free-standing Hf0.5Zr0.5O2 slab (parent phase: tetragonal P42/nmc, orientation: (101), cation layers: 5), indexed with a = 3.6 Å, b = 3.6 Å, c = 5.2 Å, alternating Hf/Zr layers, coverage of 6 H2O per 45 Å² surface cell on each side / r2SCAN+rVV10 (remark: not checked against measurements; some molecules are loosely bound and turn easily; sensitive to the arrangement of H) / average net cation charge from Bader analysis in cation layer 1, counted from the termination with the higher vacuum level 2.68 e / average net cation charge from Bader analysis in cation layer 2, counted from the termination with the higher vacuum level 2.68 e / average net cation charge from Bader analysis in cation layer 3, counted from the termination with the higher vacuum level 2.68 e / average net cation charge from Bader analysis in cation layer 4, counted from the termination with the higher vacuum level 2.68 e / average net cation charge from Bader analysis in cation layer 5, counted from the termination with the higher vacuum level 2.68 e
a free-standing (-101) film of 10 cation layers cut from monoclinic (P21/c) HfO2, bare / r2SCAN+rVV10 (remark: not checked against measurements) / mean Bader charge of the cations in cation layer 1, counted inward from the surface and averaged over the two faces 2.58 e / mean Bader charge of the cations in cation layer 2, counted inward from the surface and averaged over the two faces 2.65 e / mean Bader charge of the cations in cation layer 3, counted inward from the surface and averaged over the two faces 2.65 e / mean Bader charge of the cations in cation layer 4, counted inward from the surface and averaged over the two faces 2.65 e / mean Bader charge of the cations in cation layer 5, counted inward from the surface and averaged over the two faces 2.65 e
nonpolar o-phase (Pbcn) ZrO2 (001) film with 6 layers of metal ions and vacuum on both sides, indexed with a = 5.0 Å, b = 5.6 Å, c = 5.2 Å, coverage of 1 H2O per 28 Å² on each surface / r2SCAN+rVV10 (remark: not checked against measurements; the Pbcn crystal isn't quite a minimum; it may have no barrier to the lower form; only metastable) / mean Bader charge of the cations in cation layer 1, counted inward from the surface and averaged over the two faces 2.65 e / mean Bader charge of the cations in cation layer 2, counted inward from the surface and averaged over the two faces 2.68 e / mean Bader charge of the cations in cation layer 3, counted inward from the surface and averaged over the two faces 2.68 e
a free-standing (001) film of 6 cation layers cut from anatase (I41/amd) TiO2, 2×2 cell, with 8 H2O taken up on each face per 57 Å² cell / r2SCAN+rVV10 (remark: not checked against measurements) / mean Bader charge of the cations in cation layer 1, counted inward from the surface and averaged over the two faces 2.36 e / mean Bader charge of the cations in cation layer 2, counted inward from the surface and averaged over the two faces 2.36 e / mean Bader charge of the cations in cation layer 3, counted inward from the surface and averaged over the two faces 2.36 e